Within DFT-r2SCAN, Ca2AgFeO3Se (space group P4/nmm) is found to have a Pugh's ductility index (B/G) of 2.07, a longitudinal speed of sound of 5.61 km/s, a transverse wave speed cT of 3.04 km/s, an average sound velocity of 3.39 km/s, a Debye temp. of 409 K and a minimum lattice thermal conductivity of 1.1 W m⁻¹ K⁻¹.
RhAsTe (space group P2_13) was studied in DFT-r2SCAN, where its electron effective mass mn* (density of states) equals 4.7 m0, its effective density of states for electrons at room temperature equals 2.6e+20 per cm³, its energy separation between the two lowest conduction bands equals 0.00 eV, its effective mass (holes) equals 0.32 m0, its valence band DOS mass equals 1.7 m0 and its effective density of states in the valence band at room temperature equals 5.5e+19 per cm³.